Calculated properties

Within GGA-PBEsol, Ti/Ru(10-10) (single adatom) (remark: the same calculation in r2SCAN+rVV10 missed its lab check on metal adatoms) is found to have an E_ads (vs. isolated atom, negative = bound) of -6.953 eV.
Within r2SCAN+rVV10, a single Ru adatom on Co-substituted Ta(110) (Co in 1/4 of the top layer) (remark: this method missed its lab check on metal adatoms; the adatom is metastable, as it's lower once it enters or rearranges the surface; it's partly embedded in the top layer; the slab's magnetism may be an artefact; the added element's arrangement is assumed) is found to have an E_ads (vs. isolated atom, negative = bound) of -6.649 eV.
Al/Au(111) (single adatom, 3% biaxial tensile strain) was studied in RPBE (remark: the same calculation in r2SCAN+rVV10 missed its lab check on metal adatoms; the adatom is metastable, as it's lower once it enters or rearranges the surface), where its E_ads (vs. isolated atom, negative = bound) equals -3.316 eV.
Within GGA-PBEsol, a single Mn atom adsorbed on Mo(110) at a biaxial strain of −3% (remark: the same calculation in r2SCAN+rVV10 missed its lab check on metal adatoms) is found to have an E_ads (vs. isolated atom, negative = bound) of -3.711 eV.
Within rev-vdW-DF2, a single Cl adatom on bare GaN(10-10) (remark: not checked against measurements) is found to have an E_ads (vs. isolated atom, negative = bound) of -2.648 eV.
Within GGA-PBEsol, V/Al(100) (single adatom) (remark: the same calculation in r2SCAN+rVV10 missed its lab check on metal adatoms) is found to have an E_ads (vs. isolated atom, negative = bound) of -3.942 eV.
O/Cu(110) (single adatom) was studied in RPBE (remark: not checked against measurements), where its E_ads (vs. isolated atom, negative = bound) equals -4.258 eV.
a single Ir adatom on Pt(100) was studied in RPBE (remark: the same calculation in r2SCAN+rVV10 missed its lab check on metal adatoms; functionals disagree on its spin), where its E_ads (vs. isolated atom, negative = bound) equals -5.250 eV.
Within RPBE, Pt/Ti(0001) (single adatom, 3% biaxial tensile strain) (remark: the same calculation in r2SCAN+rVV10 missed its lab check on metal adatoms) is found to have an E_ads (vs. isolated atom, negative = bound) of -6.548 eV.
an individual S atom on an uncovered TiC(100) substrate was studied in rev-vdW-DF2 (remark: not checked against measurements), where its E_ads (vs. isolated atom, negative = bound) equals -4.469 eV.
Within GGA-PBEsol, Ge/Rh(100) (single adatom) (remark: not checked against measurements) is found to have an E_ads (vs. isolated atom, negative = bound) of -6.248 eV.
a single Ti atom adsorbed on clean orthorhombic NiSi(010) (Pnma axes, b shortest) was studied in rev-vdW-DF2 (remark: the same calculation in r2SCAN+rVV10 missed its lab check on metal adatoms; the adatom is metastable, as it's lower once it enters or rearranges the surface; probably depends on the cell's size; the thin slab distorts; the surface is metastable, as it has a lower form), where its E_ads (vs. isolated atom, negative = bound) equals -5.880 eV.
an isolated Ga adatom on Cl-covered Si(111) (Cl bound 1:1 to the top-layer Si atoms) was studied in HSE06+D3(BJ)//r2SCAN+rVV10 (remark: the same calculation in r2SCAN+rVV10 missed its lab check on metal adatoms; the program warned about an electronic state; may depend on the cell and k-mesh), where its E_ads (vs. isolated atom, negative = bound) equals -1.564 eV.
a single Cr adatom on monolayer 1T-SnS2 was studied in HSE06+D3(BJ)//r2SCAN+rVV10 (remark: the same calculation in r2SCAN+rVV10 missed its lab check on metal adatoms), where its E_ads (vs. isolated atom, negative = bound) equals -3.040 eV.
an individual Ta atom on an uncovered RuAl(110) substrate was studied in r2SCAN+rVV10 (remark: this method missed its lab check on metal adatoms; the slab's magnetism may be an artefact), where its E_ads (vs. isolated atom, negative = bound) equals -7.543 eV.
Within rev-vdW-DF2, one sodium atom adsorbed on a 1T-phase PtS2 monolayer (remark: the same calculation in r2SCAN+rVV10 missed its lab check on metal adatoms) is found to have an E_ads (vs. isolated atom, negative = bound) of -1.789 eV.
a single Sb adatom on Os(0001) was studied in GGA-PBEsol (remark: not checked against measurements), where its E_ads (vs. isolated atom, negative = bound) equals -4.987 eV.
Within rev-vdW-DF2, one titanium atom adsorbed on a 1T-phase ZrS2 monolayer (remark: the same calculation in r2SCAN+rVV10 missed its lab check on metal adatoms) is found to have an E_ads (vs. isolated atom, negative = bound) of -5.177 eV.
a single Hf adatom on 1L-WSe2 was studied in rev-vdW-DF2 (remark: the same calculation in r2SCAN+rVV10 missed its lab check on metal adatoms; the adatom is metastable, as it's lower once it enters or rearranges the surface), where its E_ads (vs. isolated atom, negative = bound) equals -1.768 eV.
a lone Pd adatom on TiN(111) with O filling all the sites that the next N layer would occupy was studied in RPBE (remark: the same calculation in r2SCAN+rVV10 missed its lab check on metal adatoms; an idealized termination), where its E_ads (vs. isolated atom, negative = bound) equals -0.852 eV.
Within rev-vdW-DF2, an isolated Au adatom on clean m-HfO2(-111) (remark: the same calculation in r2SCAN+rVV10 missed its lab check on metal adatoms) is found to have an E_ads (vs. isolated atom, negative = bound) of -1.140 eV.
Mg/Ag(100) (single adatom) was studied in r2SCAN+rVV10 (remark: this method missed its lab check on metal adatoms), where its E_ads (vs. isolated atom, negative = bound) equals -1.701 eV.
Within r2SCAN+rVV10, a single Zr adatom on 1L-MoSe2 (remark: this method missed its lab check on metal adatoms; the adatom is metastable, as it's lower once it enters or rearranges the surface) is found to have an E_ads (vs. isolated atom, negative = bound) of -2.362 eV.
one Bi adatom on a bare (001)-oriented surface of the tetragonal W2N polymorph with the β-Mo2N crystal structure was studied in RPBE (remark: the same calculation in r2SCAN+rVV10 missed its lab check on metal adatoms; the surface is metastable, as it has a lower form), where its E_ads (vs. isolated atom, negative = bound) equals -3.765 eV.